When an In atom (bonded to 5 O; to 4 O without the defect; 3.36 Å from the defect) at interstitial H (charge -1; as H on metal; nearest metals In at 1.8 Å, In at 2.6 Å, In at 3.2 Å, In at 3.4 Å and Ga at 3.4 Å) in amorphous indium gallium zinc oxide with an atomic ratio of In:Ga:Zn = 1:2:1 is calculated with r2SCAN (remark: not checked against measurements; a learned potential made the glass; usually not the lowest form at this charge; without the cell's charged background, about 0.2 eV higher per unit of positive charge; with the core hole its sign may differ), the initial-state In 1s binding-energy shift (relative to its element's mean in the defect-free film) is 0.05 eV and the initial-state In 1s binding-energy shift (relative to the same atom without the defect) is -0.23 eV.